Simulation summary

formula	symmetry	system	method	remark	computed band gap [eV]
(010) ordered Sc0.5Ga0.5N surface	No. 8	5.1 Å thick layer	PBEsol	-	1.47
Cs2Ga2As2O	C2/m	(110) surface, 11.4 Å film	PBEsol	-	1.27
Pt2Mo2Ti3Ta	No. 107	-	HSE06	-	0.00
(100) CdLiPSe4 surface	No. 82	9.3 Å thick layer	HISS+SOC	-	3.34
(11-20) NiTe surface	No. 160	10.3 Å thick layer	optB88-vdW	-	0.00
SrCa3Zr4O12	P-42m	-	r2SCAN0	-	6.55
(11-20) ordered AlP0.4Sb0.6 surface	No. 160	4.2 Å thick layer	HSE06	-	2.42
(001) GaAgCa2N surface	No. 11	14.7 Å thick layer	N12	-	0.00
(101) SnGa6 surface	No. 125	7.1 Å thick layer	r²SCAN	-	0.00
Ba2MgAu6Si	R-3m	(11-20) surface, 6.7 Å film	HSE06	-	0.00
Mo5Ta2	No. 166	-	HSEsol+SOC	-	0.00
PdCaTeO6	No. 149	-	PBEsol	-	1.81
(110) InPdPtSc surface	No. 216	4.6 Å thick layer	r2SCAN+SOC	-	0.00
RhIrGe4	No. 141	-	HSE12+SOC	-	0.00
(010) MgCa5S6 surface	No. 12	5.9 Å thick layer	LDA	-	1.40
Sn2Hg2Ag4SOTe6	No. 8	-	PBEsol	doubtful: the gap is so narrow that the bands may be crossed or inverted	0.02